Simulation summary

ReIr5 [Cmmm]; HSEsol; mean density of states in a window of roughly ±0.2 eV centred on EF: 0.561 states/eV per atom; G_VRH: 268.9 GPa; isotropic Young's modulus in the Voigt–Reuss–Hill (VRH) scheme: 665.0 GPa; Poisson's ratio νH in the Hill approximation: 0.237; speed of sound (longitudinal, polycrystalline): 5.823 km s⁻¹; shear sound speed (polycrystalline): 3.420 km s⁻¹
ReCrB2 [Amm2]; HISS; mean density of states in a window of roughly ±0.2 eV centred on EF: 0.366 states/eV per atom; mean magnitude of the group velocity on the Fermi surface: 6.157 10⁵ m/s; G_VRH: 224.2 GPa; isotropic Young's modulus in the Voigt–Reuss–Hill (VRH) scheme: 560.8 GPa; Poisson's ratio νH in the Hill approximation: 0.251; speed of sound (longitudinal, polycrystalline): 7.450 km s⁻¹
Si1 Ta2 [I4/mcm, #140], -2.4% isotropic strain within the (110) plane; DFT-HSE06; mean density of states in a window of roughly ±0.2 eV centred on EF: 0.377 states/eV per atom; strain energy per atom: 27.80 meV/atom; average in-plane normal stress (+ tensile, − compressive): -12.22 GPa
K1 Mn1 Se2 [I-4m2, #119]; DFT-HSE06; mean density of states in a window of roughly ±0.2 eV centred on EF: 0.219 states/eV per atom; spin polarisation near the Fermi level: 100 %; largest single-site spin moment (m_max): 4.208 μ_B